First-principles data

1. tetragonal SrGaInS4 (P4/nbm): HSE06 lowest optical phonon at the zone centre (negative if imaginary) 46.41 cm⁻¹